DFT results

crystal & space group & system & method & remark & harmonic vibrational frequency shift on substituting ³⁰Si for the defect's ²⁸Si [cm^-1] \\
\hline
InP & - & complex of Be incorporated on the In sublattice and Si incorporated on the In sublattice, charge 0, Cs symmetry, local vibrational mode: the 12th highest of 12 found about its light atoms, in a phonon gap & r²SCAN & its lab check passed, but had no case like this; further local modes may be missing; the cell may be too small & -1.9 \\
wurtzite GaN & P63mc & Si on Ga's site next to a vacancy of Ga, charge -2, C1 symmetry, local vibrational mode: the 6th highest of 6 found about its light atoms, in a phonon gap & r²SCAN & its lab check passed, but had no case like this; the defect has a further local mode, which wasn't calculated & -6.2 \\